According to ωB97M-V//PBE0-D3(BJ), the gas-phase reaction IrCp(C2H4)2 → IrCp(C2H4) + C2H4 (remark: not checked against measurements) has a bond dissociation enthalpy (BDE) at 298 K of 202.2 kJ/mol, a G(products) − G(reactants) at 298 K and 1 bar of 150 kJ/mol, a G(products) − G(reactants) at 500 K and 1 bar of 115 kJ/mol and a G(products) − G(reactants) at 700 K and 1 bar of 80 kJ/mol. According to r2SCAN-D4//PBE0-D3(BJ), the gas-phase reaction Ta(iBu)F4 → TaF4 + iBu has a bond dissociation enthalpy (BDE) at 298 K of 265.6 kJ/mol.